First-principles data

Compound, Symmetry, System, Method, Remark, Result
(001)-oriented orthorhombic Rh2Si surface, "Pnma, #62", "outer planes as cut: Rh/Si/Rh/Rh at depths of 0.0/0.3/0.9/1.7 Å, axes: 5.5 × 3.9 × 7.4 Å", RPBE//rev-vdW-DF2, not checked against measurements, surface energy 1.85 J/m2
H atom adsorbed on Rh(111) at a NH precoverage of 4.0 nm⁻², -, 1.01 nm² of surface per periodic cell, r2SCAN+rVV10//rev-vdW-DF2, the same calculation in rev-vdW-DF2 missed its lab check on clean surfaces; the slab's lower magnetic state isn't used, formation energy (against H2(g)) -0.57 eV; change in adsorption energy from the clean surface (positive if weaker) 0.07 eV
AlN (aluminum nitride), -, "H interstitial, charge 0, spin 1/2, about C3v symmetry, nucleus: N with 4 Al at 1.88 to 1.92 Å and 1 H at 2.11 Å, 2.11 Å from the atom with the most spin, mean of 3 alike", HSE06, this charge is never the stable one, isotropic ¹⁴N hyperfine coupling a 13.0 MHz; axial ¹⁴N hyperfine coupling b (A∥ = a + 2b) 3.56 MHz; quadrupole coupling eQVzz/h of ¹⁴N 0.20 MHz; field-gradient asymmetry η 0.03; net spin on the atom (in its Voronoi cell) 0.064 electrons; net s spin on the atom (in its PAW sphere) 0.005 electrons
low-density amorphous structure of InGaZnO4 at 4.75 grams per cubic centimetre, -, "Zn atom (bonded to 4 O; to 5 O without the defect; 2.75 Å from the defect) at an O vacancy holding one H (charge +1; as H on metal; the missing O was bonded to 2 In, 1 Ga and 1 Zn; nearest metals Ga at 2.0 Å, In at 2.0 Å, In at 2.5 Å, Zn at 2.8 Å and Zn at 3.5 Å)", LAK on r2SCAN geometries, such values missed their lab check; a learned potential made the glass, quadrupole coupling C_Q of ⁶⁷Zn -44.4 MHz
gas-phase ion-pair formation e⁻ + ZnMe(NMe2) → Zn(NMe2)⁺ + CH3⁻ + e⁻, -, -, CCSD(T)//ωB97X-D3(BJ), not checked against measurements, thermochemical threshold energy at 0 K 10.65 eV
β-Si3N4(0001) surface with 6.0 NH2 and 6.0 NH groups per nm², -, "Si atom (in C2H6ClSi; bonded to 2 C and Cl, and to N of the surface) of the adsorbed product of the step N-H* + SiMe3Cl → N-SiMe2Cl* + CH4, adsorption density 0.67 nm⁻²", HSE06 ΔSCF on r2SCAN+rVV10 geometries, not checked against measurements; the product may have lower forms, core-level Si 2p3/2 binding-energy shift (relative to Si bonded to 3 C and Cl in gaseous SiMe3Cl) -1.42 eV
an adlayer of dmpd on Ru(10-11), -, "0.93 nm² cell, dmpd: 2,4-dimethylpentadienyl", RPBE//rev-vdW-DF2, not checked against measurements, "mean formation energy per adsorbate (1.1 per nm², against CH4(g) and H2(g)) 6.64 eV; mean formation energy per adsorbate (2.2 per nm², against CH4(g) and H2(g)) 7.35 eV"
thiophene adsorbed on amorphous SiO2 with 4.1 Si-CH3 per nm², -, associative (non-dissociative) adsorption at 0.69 nm⁻², r2SCAN+rVV10, "one small patch, and a learned potential made the glass", shortest nonbonded distance from adsorbate C to surface H 2.67 Å
rutile germanium dioxide, "P42/mnm, #136", "As interstitial, at the global minimum of its migration energy profile", r²SCAN, a rival form or path lies close; not checked against measurements, "lowest principal value of the elastic dipole (positive if it expands the crystal) (charge +3, Fermi level at the valence band top) 29.5 eV; middle principal value of the elastic dipole (positive if it expands the crystal) (charge +3, Fermi level at the valence band top) 40.3 eV; highest principal value of the elastic dipole (positive if it expands the crystal) (charge +3, Fermi level at the valence band top) 42.0 eV"
crystalline CuCl2, C2/m, etch reaction CuCl2(s) + 2 pyridine(g) → CuCl2(py)2(g) (py = pyridine), rev-vdW-DF2//r2SCAN+rVV10, only r2SCAN+rVV10 has a lab check's verdict, overall reaction energy per atom removed -0.42 eV
P42/nmc tetragonal ZrO2 containing 12.5% tin on the metal sites, -, "σ = 0, single SQS configuration, Zr28Sn4O64", HSE06 on r2SCAN+rVV10 geometries, not checked against measurements, highest filled level relative to the polar Pca21 phase's (aligned at the anions) -0.14 eV; lowest empty level relative to the polar Pca21 phase's (aligned at the anions) 0.04 eV
reaction of adsorbed MoCl5 with adsorbed BH2 to form adsorbed MoCl4 and BH2Cl on Mo(111), -, -, rev-vdW-DF2, this method puts whole depositions too far uphill, reaction energy (each species adsorbed separately) 0.50 eV